Crystal; Case; Method; Remark; Result
Mo((CH3)3CNH2)((CH3)3CN)N adsorbed on Mo/N-terminated β-Mo2N(001); -; rev-vdW-DF2; this method missed its lab check; formation energy relative to Mo(s), CH₄(g), NH₃(g) and H₂(g) 3.27 eV
cyclo[C(CH(CH₃)₂)CH₂CH₂CH(CH₃)CHCH]* on Ru(101̄1); -; RPBE//rev-vdW-DF2; the same calculation in rev-vdW-DF2 missed its lab check; E_form using CH₄ gas and H₂ gas as references 9.48 eV
F interstitial in amorphous Ga-Zn-O (Ga:Zn = 1:2); fluoride site at q = -1, bond lengths F–Zn 1.99 and 2.12 Å, F–Ga 2.01 Å, EF at the CBM, referenced to ½F₂; r²SCAN; "a learned potential made the glass; not checked against measurements; one site in one model"; formation energy in charge state -1 -3.25 eV
self-trapped holes (a peroxide at charge +2) in amorphous Ga2O3; on atoms within a few Å of an O site at the top of the valence band, originally bonded to Ga at 1.78 Å, Ga at 1.92 Å, Ga at 1.94 Å, Fermi level at the conduction band minimum, against the perfect film; r²SCAN; "a learned potential made the glass; not checked against measurements, and a related check on crystals missed; one site in one model"; formation energy in charge state +2 3.99 eV
adsorbed W(cyclo-CCHCHCHCH) on the (110) facet of tungsten; -; rev-vdW-DF2; this method missed its lab check; ΔEf (vs. W(s), CH₄(g), H₂(g)) 5.21 eV
adsorbed CHNC on Ni(111); -; r2SCAN+rVV10//rev-vdW-DF2; the same calculation in rev-vdW-DF2 missed its lab check; formation energy relative to CH₄(g), NH₃(g) and H₂(g) 4.32 eV
TiBr₂ adsorbed on Si-terminated TiSi₂(111) (Strukturbericht C54); -; r2SCAN+rVV10//rev-vdW-DF2; the same calculation in rev-vdW-DF2 missed its lab check; ΔEf (vs. Ti(s), HBr(g), H₂(g)) -3.98 eV
CH₂NH₂ on the Si-terminated PtSi(011) surface (axes b < a < c); -; optB88-vdW//rev-vdW-DF2; the same calculation in rev-vdW-DF2 missed its lab check; formation energy relative to CH₄(g), NH₃(g) and H₂(g) 0.19 eV
TiH(NH)F adsorbed on N/Ti-terminated TiN(100); -; r2SCAN+rVV10//rev-vdW-DF2; the same calculation in rev-vdW-DF2 missed its lab check; formation energy relative to Ti(s), HF(g), NH₃(g) and H₂(g) -3.51 eV
nitrogen incorporated in place of oxygen in an amorphous In-Ga-O network (In-to-Ga ratio of 3 to 1); O site with Ga–O = 1.85 Å and In–O = 2.17, 2.31, 2.32 Å before defect formation, EF = E_CBM, chemical potentials from ½N₂ and ½O₂; HSE06; "a learned potential made the glass; not checked against measurements, and a related check on crystals missed; a single hole may be bound too weakly; one site in one model; includes a lasting rearrangement of the glass"; formation energy in charge state 0 4.58 eV
nitrogen incorporated in place of oxygen in an amorphous In-Zn-O network (In-to-Zn ratio of 5 to 1); in place of an O atom that had three In neighbors at 2.06, 2.13 and 2.24 Å, Fermi level at the bottom of the conduction band, with 1/2 N₂ and 1/2 O₂ as references; HISS; "a learned potential made the glass; not checked against measurements, and a related check on crystals missed; one site in one model"; formation energy in charge state -1 4.41 eV
adsorbed CH₃N(C)CH₂ on Rh(111); -; r2SCAN+rVV10//rev-vdW-DF2; "the same calculation in rev-vdW-DF2 missed its lab check; the slab's lower magnetic state isn't used"; formation energy relative to CH₄(g), NH₃(g) and H₂(g) 3.06 eV